DFT results

K in an interstitial position (Kᵢ) in cubic lanthana was studied in HSE (remark: this charge state isn't settled), where its distance from the K atom to its nearest neighbour, O (charge +1) equals 2.59 Å and its distance from the K atom to its nearest neighbour, O (charge 0) equals 2.58 Å.
Within DD-RSH-CAM, K in an interstitial position (Kᵢ) in ceria (cerium dioxide) [#225] is found to have a distance from the K atom to its nearest neighbour, O (charge +1) of 2.45 Å and a distance from the K atom to its nearest neighbour, O (charge 0) of 2.46 Å.
K in an interstitial position (Kᵢ) in wurtzite beryllium oxide was studied in r²SCAN, where its distance from the K atom to its nearest neighbour, O (charge +1) equals 2.10 Å and its distance from the K atom to its nearest neighbour, O (charge 0) equals 2.09 Å.
K on Sc's site in cubic Sc2O3 [Ia-3] (on the 8a site with 6 O neighbours at a mean 2.12 Å) was studied in HSE, where its distance from the K atom to its nearest neighbour, O (charge +2) equals 2.45 Å, its displacement of the K atom from the lattice site (charge +2) equals 0.07 Å, its distance from the K atom to its nearest neighbour, O (charge +1) equals 2.45 Å, its displacement of the K atom from the lattice site (charge +1) equals 0.05 Å, its distance from the K atom to its nearest neighbour, O (charge 0) equals 2.45 Å and its displacement of the K atom from the lattice site (charge 0) equals 0.09 Å.
A K atom occupying a Ge lattice site (K_Ge) in quartz-type germania was studied in r²SCAN (remark: this charge state isn't settled), where its distance from the K atom to its nearest neighbour, O (charge -1) equals 2.53 Å, its displacement of the K atom from the lattice site (charge -1) equals 1.40 Å, its distance from the K atom to its nearest neighbour, O (charge -3) equals 2.53 Å and its displacement of the K atom from the lattice site (charge -3) equals 0.30 Å.
A K-for-Ti substitution in ordered PbZr₀.₅Ti₀.₅O₃ [R3m, no. 160] was studied in DD-RSH-CAM (remark: this charge state isn't settled), where its distance from the K atom to its nearest neighbour, O (charge +1) equals 2.47 Å, its displacement of the K atom from the lattice site (charge +1) equals 0.71 Å, its distance from the K atom to its nearest neighbour, O (charge -1) equals 2.44 Å, its displacement of the K atom from the lattice site (charge -1) equals 0.74 Å, its distance from the K atom to its nearest neighbour, O (charge -3) equals 2.23 Å and its displacement of the K atom from the lattice site (charge -3) equals 0.21 Å.